Within r2SCAN, Sc2CoPtC (space group P4/mmm) is found to have an average QTAIM atomic volume of Sc of 10.0 Å3, an average QTAIM atomic volume of Co of 13.6 Å3, an average QTAIM atomic volume of Pt of 28.3 Å3 and an average QTAIM atomic volume of C of 12.2 Å3.
Within r²SCAN + SOC, C3H7KN8O4 (space group No. 2) is found to have a valence-band spin splitting of 0.00 meV, a valence-band spin-splitting constant of 0.00 eV Å, a spin splitting of the conduction band of 0.00 meV and a conduction band spin splitting parameter α_c of 0.00 eV Å.
Within r2SCAN, ZrPt (space group Cmcm) (remark: metallic, and in good metals electrons carry most of the heat) is found to have a B/G ratio of 3.02, a longitudinal sound velocity of 4.54 km s⁻¹, a transverse sound velocity of 2.18 km s⁻¹, an average acoustic velocity of 2.45 km s⁻¹, a Debye temperature T_D of 273 K and a minimum lattice thermal conductivity of 0.69 W/m·K.
Y3Ge2Se (space group Immm) was studied in r2SCAN, where its unscreened free-electron (Drude) plasma energy equals 3.45 eV, its lowest of the three principal unscreened plasma energies equals 2.86 eV, its lowest volume plasmon energy E_p equals 15.50 eV, its α_s (opaque sample) equals 56 %, its fraction of daylight transmitted by a 10-nm-thick film equals 48 % and its energy width ΔE of the hyperbolic window equals 0.00 eV.
Within r2SCAN, Sc4RhPdGa2 (space group No. 166) is found to have an unscreened plasma frequency of 4.78 eV, a v_F,rms of 5.42 ×10⁵ m/s, a ρ_0 × λ of 12.0 ×10⁻¹⁶ Ω m², a minimum unscreened plasma frequency of 4.64 eV, a maximum plasma energy ħω_p of 4.85 eV and a figure of merit ρλ along the optimal transport axis of 11.7 ×10⁻¹⁶ Ω m².
K2Zn2Mo3O12 (space group No. 14) was studied in r2SCAN, where its formation enthalpy equals -2.12 eV/atom.
Within r2SCAN, SrPt2ZnAl (space group No. 119) is found to have a n(Pt 5d) per atom summed over filled states of 9.3, a barycentre of the filled part of the Pt 5d band referenced to the Fermi energy of -3.42 eV, a n(Zn 3d) per atom summed over filled states of 10, a barycentre of the filled part of the Zn 3d band referenced to the Fermi energy of -7.34 eV, a n(Al 3p) per atom summed over filled states of 2.4 and a barycentre of the filled part of the Al 3p band referenced to the Fermi energy of -3.66 eV.
K2CuRhCl6 (space group No. 225) was studied in r2SCAN, where its formation enthalpy equals -1.37 eV/atom.
Within r2SCAN, Ba2IrCu (space group No. 38) is found to have a mean interband ε″ (800–2500 nm) of 26.
Ba2As2TeO9 (space group No. 2) was studied in r2SCAN, where its effective hole mass at 12 degrees from the direction perpendicular to the a–c plane equals 2.8 mₑ, its effective hole mass along a direction 7° from the a axis equals 11 mₑ and its out-of-plane hole effective mass (⊥ ab) equals 47 mₑ.
Within r²SCAN shifted to the HSE06 gap, Li2TaNbSe4 (space group P-6m2) is found to have a refractive index perpendicular to the c axis at 589 nm of 4.92 and a refractive index along the c axis at 589 nm of 3.42.
Within r2SCAN, AuSn4SeS2 (space group No. 10) is found to have an average QTAIM atomic volume of Au of 27.0 Å3, an average QTAIM atomic volume of Sn of 21.8 Å3, an average QTAIM atomic volume of Se of 28.3 Å3 and an average QTAIM atomic volume of S of 25.7 Å3.
thortveitite-type manganese pyroarsenate was studied in r²SCAN+U, where its shear modulus μ equals 43.0 GPa, its Young's modulus equals 114 GPa, its transverse contraction ratio equals 0.33, its theoretical density equals 4.41 g cm⁻³, its bulk modulus equals 109 GPa and its universal anisotropic index equals 0.54.
C18H14Cl2N2Pt (space group No. 15) was studied in r²SCAN+rVV10, where its cohesive energy including spin-orbit coupling equals 5.19 eV/atom.
Within r2SCAN, V6Cr5Ga (space group No. 71) is found to have an average QTAIM atomic volume of V of 11.5 Å3, an average QTAIM atomic volume of Cr of 13.9 Å3 and an average QTAIM atomic volume of Ga of 16.5 Å3.
Within r2SCAN, Ni8Pt2Sb (space group No. 12) is found to have a main component V_zz of the EFG tensor at Sb of -2.04 ×10²¹ V/m², an electric field gradient asymmetry η at the antimony nucleus of 0.98, a magnitude of the Sb quadrupole coupling constant of 26.8 MHz and a highest Sb NQR frequency of 7.11 MHz.
Rb4AgI2Br (space group No. 10) was studied in r2SCAN, where its r2SCAN band gap without spin-orbit coupling equals 2.38 eV.
Within r2SCAN, Zr2S3 (space group No. 11) is found to have a wavelength of the dip in R(λ) of 530 nm and a reflectance at the dip minimum of 15 %.
Within r2SCAN, CuCo5Se8 (space group No. 216) is found to have a magnetization of 0.095 T and an electron spin polarisation at ε_F of 82 %.
Within r2SCAN, Y3Mg3Pd2Pt (space group No. 189) is found to have an ε′(633 nm) of -7.5 and an imaginary part of the relative permittivity at 633 nm of 14.
Within r2SCAN, BaZnIrO5 (space group No. 15) is found to have a formation enthalpy of -1.59 eV/atom.
MgHfIrGa (space group F-43m) was studied in r2SCAN, where its unscreened plasma frequency equals 3.68 eV, its v_F,rms equals 4.45 ×10⁵ m/s and its ρ_0 × λ equals 16.8 ×10⁻¹⁶ Ω m².
Si3C (space group No. 115) was studied in r2SCAN, where its α_s (opaque sample) equals 70 %, its fraction of daylight transmitted by a 10-nm-thick film equals 63 %, its energy width ΔE of the hyperbolic window equals 0.00 eV and its mean interband ε″ (800–2500 nm) equals 3.6.
Ni3VTe2Se2 (space group No. 35) was studied in r2SCAN, where its magnetization M equals 0.33 μB per atom.